Computed values

We ran r2SCAN+rVV10, harmonic on Lu2SF4 in R-3m and found that its min ω_opt(Γ) (r2SCAN, < 0 if imaginary) is 75 cm^-1, its maximum Γ-point phonon frequency ω_max (r²SCAN, no non-analytic term correction) is 458 cm^-1, its lowest r2SCAN vibrational frequency among modes that double the unit cell (negative for an imaginary mode) is 50 cm^-1, its r2SCAN most negative phonon frequency (0 if no imaginary modes) is 0 cm^-1, its r²SCAN maximum phonon frequency ω_max is 494 cm^-1 and its first moment of the normalized r2SCAN phonon density of states is 255 cm^-1.

When Ba2HfS4 in I4/mmm is calculated with r2SCAN+rVV10, harmonic, the min ω_opt(Γ) (r2SCAN, < 0 if imaginary) is 61 cm^-1, the maximum Γ-point phonon frequency ω_max (r²SCAN, no non-analytic term correction) is 370 cm^-1, the lowest r2SCAN vibrational frequency among modes that double the unit cell (negative for an imaginary mode) is 14 cm^-1, the r2SCAN most negative phonon frequency (0 if no imaginary modes) is 0 cm^-1, the r²SCAN maximum phonon frequency ω_max is 474 cm^-1 and the first moment of the normalized r2SCAN phonon density of states is 157 cm^-1.

We ran r2SCAN+rVV10, harmonic on ZnSi(OH)6 in R3 and found that its min ω_opt(Γ) (r2SCAN, < 0 if imaginary) is 117 cm^-1, its maximum Γ-point phonon frequency ω_max (r²SCAN, no non-analytic term correction) is 3597 cm^-1, its lowest r2SCAN vibrational frequency among modes that double the unit cell (negative for an imaginary mode) is 70 cm^-1, its r2SCAN most negative phonon frequency (0 if no imaginary modes) is 0 cm^-1, its r²SCAN maximum phonon frequency ω_max is 3616 cm^-1 and its first moment of the normalized r2SCAN phonon density of states is 989 cm^-1.

We ran r2SCAN+rVV10, harmonic on LiTaOCl4 in I-4 and found that its min ω_opt(Γ) (r2SCAN, < 0 if imaginary) is -68 cm^-1, its maximum Γ-point phonon frequency ω_max (r²SCAN, no non-analytic term correction) is 424 cm^-1, its lowest r2SCAN vibrational frequency among modes that double the unit cell (negative for an imaginary mode) is -62 cm^-1, its r2SCAN most negative phonon frequency (0 if no imaginary modes) is -68 cm^-1 and its r²SCAN maximum phonon frequency ω_max is 922 cm^-1.

When Be2NbN3 in Cc is calculated with r2SCAN, harmonic, the min ω_opt(Γ) (r2SCAN, < 0 if imaginary) is 115 cm^-1, the maximum Γ-point phonon frequency ω_max (r²SCAN, no non-analytic term correction) is 851 cm^-1, the lowest r2SCAN vibrational frequency among modes that double the unit cell (negative for an imaginary mode) is 103 cm^-1, the r2SCAN most negative phonon frequency (0 if no imaginary modes) is 0 cm^-1, the r²SCAN maximum phonon frequency ω_max is 998 cm^-1 and the first moment of the normalized r2SCAN phonon density of states is 516 cm^-1.

We ran r2SCAN, harmonic on L10 TiGa in P4/mmm and found that its min ω_opt(Γ) (r2SCAN, < 0 if imaginary) is 202 cm^-1, its maximum Γ-point phonon frequency ω_max (r²SCAN, no non-analytic term correction) is 271 cm^-1, its lowest r2SCAN vibrational frequency among modes that double the unit cell (negative for an imaginary mode) is 94 cm^-1, its r2SCAN most negative phonon frequency (0 if no imaginary modes) is 0 cm^-1, its r²SCAN maximum phonon frequency ω_max is 331 cm^-1 and its first moment of the normalized r2SCAN phonon density of states is 195 cm^-1.

When Ba2BiScO6 in Fm-3m is calculated with r2SCAN, harmonic, the min ω_opt(Γ) (r2SCAN, < 0 if imaginary) is 35 cm^-1, the maximum Γ-point phonon frequency ω_max (r²SCAN, no non-analytic term correction) is 713 cm^-1, the lowest r2SCAN vibrational frequency among modes that double the unit cell (negative for an imaginary mode) is 82 cm^-1, the r2SCAN most negative phonon frequency (0 if no imaginary modes) is 0 cm^-1, the r²SCAN maximum phonon frequency ω_max is 713 cm^-1 and the first moment of the normalized r2SCAN phonon density of states is 276 cm^-1.

We ran r2SCAN, harmonic on KCdAs in P63/mmc (element: K) and found that its min ω_opt(Γ) (r2SCAN, < 0 if imaginary) is 42 cm^-1, its maximum Γ-point phonon frequency ω_max (r²SCAN, no non-analytic term correction) is 195 cm^-1, its lowest r2SCAN vibrational frequency among modes that double the unit cell (negative for an imaginary mode) is 28 cm^-1, its r2SCAN most negative phonon frequency (0 if no imaginary modes) is 0 cm^-1, its r²SCAN maximum phonon frequency ω_max is 214 cm^-1 and its first moment of the normalized r2SCAN phonon density of states is 111 cm^-1.

We ran r2SCAN, harmonic on LiBa2Cd in Fm-3m and found that its min ω_opt(Γ) (r2SCAN, < 0 if imaginary) is 53 cm^-1, its maximum Γ-point phonon frequency ω_max (r²SCAN, no non-analytic term correction) is 204 cm^-1, its lowest r2SCAN vibrational frequency among modes that double the unit cell (negative for an imaginary mode) is 32 cm^-1, its r2SCAN most negative phonon frequency (0 if no imaginary modes) is 0 cm^-1, its r²SCAN maximum phonon frequency ω_max is 211 cm^-1 and its first moment of the normalized r2SCAN phonon density of states is 91 cm^-1.

When half-Heusler ZrPtSn is calculated with r2SCAN, harmonic, the min ω_opt(Γ) (r2SCAN, < 0 if imaginary) is 165 cm^-1, the maximum Γ-point phonon frequency ω_max (r²SCAN, no non-analytic term correction) is 191 cm^-1, the lowest r2SCAN vibrational frequency among modes that double the unit cell (negative for an imaginary mode) is 83 cm^-1, the r2SCAN most negative phonon frequency (0 if no imaginary modes) is 0 cm^-1, the r²SCAN maximum phonon frequency ω_max is 228 cm^-1 and the first moment of the normalized r2SCAN phonon density of states is 150 cm^-1.

We ran r2SCAN, harmonic on BC2P in I-42d and found that its min ω_opt(Γ) (r2SCAN, < 0 if imaginary) is 474 cm^-1, its maximum Γ-point phonon frequency ω_max (r²SCAN, no non-analytic term correction) is 996 cm^-1, its lowest r2SCAN vibrational frequency among modes that double the unit cell (negative for an imaginary mode) is 325 cm^-1, its r2SCAN most negative phonon frequency (0 if no imaginary modes) is 0 cm^-1, its r²SCAN maximum phonon frequency ω_max is 1083 cm^-1 and its first moment of the normalized r2SCAN phonon density of states is 715 cm^-1.

We ran r2SCAN+rVV10, harmonic on CsOH·2H2O in I4mm and found that its min ω_opt(Γ) (r2SCAN, < 0 if imaginary) is 110 cm^-1, its maximum Γ-point phonon frequency ω_max (r²SCAN, no non-analytic term correction) is 3760 cm^-1, its lowest r2SCAN vibrational frequency among modes that double the unit cell (negative for an imaginary mode) is 42 cm^-1, its r2SCAN most negative phonon frequency (0 if no imaginary modes) is 0 cm^-1, its r²SCAN maximum phonon frequency ω_max is 3761 cm^-1 and its first moment of the normalized r2SCAN phonon density of states is 1049 cm^-1.

We ran r2SCAN+rVV10, harmonic on NaTiF5 in P21/m and found that its min ω_opt(Γ) (r2SCAN, < 0 if imaginary) is 20 cm^-1, its maximum Γ-point phonon frequency ω_max (r²SCAN, no non-analytic term correction) is 790 cm^-1, its lowest r2SCAN vibrational frequency among modes that double the unit cell (negative for an imaginary mode) is -40 cm^-1, its r2SCAN most negative phonon frequency (0 if no imaginary modes) is -40 cm^-1 and its r²SCAN maximum phonon frequency ω_max is 818 cm^-1.

We ran r2SCAN+D4, harmonic on Li6AcSb3 in R-3m and found that its min ω_opt(Γ) (r2SCAN, < 0 if imaginary) is 53 cm^-1, its maximum Γ-point phonon frequency ω_max (r²SCAN, no non-analytic term correction) is 401 cm^-1, its lowest r2SCAN vibrational frequency among modes that double the unit cell (negative for an imaginary mode) is 26 cm^-1, its r2SCAN most negative phonon frequency (0 if no imaginary modes) is 0 cm^-1, its r²SCAN maximum phonon frequency ω_max is 401 cm^-1 and its first moment of the normalized r2SCAN phonon density of states is 208 cm^-1.